crystal; system; functional; remark; dTS(O–Si), reacting atoms [Å]; dTS(C–N), reacting atoms [Å]; dTS(Si–N), reacting atoms [Å]
amorphous Si3N4 film surface with NH2 and NH site densities of 4.3 and 4.3 nm⁻², respectively; "reaction Ru(dmbd)(CO)3 → RuC9H10O3(NH2)* (in which the surface's Si-N bond parts, with what it took from the surface in brackets; Ru(dmbd)(CO)3 = tricarbonyl(2,3-dimethylbutadiene)ruthenium) at a full inhibitor layer of acetylacetone (enol) (bound by Hacac + NH2* → C5H7O2* + NH3; 3.4 per nm²), less one molecule per cell,, 1.16 nm² supercell"; r²SCAN+rVV10; "one patch of a glass that a learned potential made; the slab has a lower form"; 1.74; 1.32; 2.41